Simulation summary

According to r2SCAN, HfZr6Bi2 [P-62m] has a heat of formation of -0.23 eV atom⁻¹.

According to r2SCAN, Cs2LiLa(BO3)2 [Pbcm] has a heat of formation of -2.72 eV atom⁻¹.

According to r2SCAN, YCo9Ge4 [I4/mcm] has a heat of formation of -0.17 eV atom⁻¹.

According to r2SCAN+rVV10, Rb2MgZr2Se6 [C2/m] has a heat of formation of -1.58 eV atom⁻¹.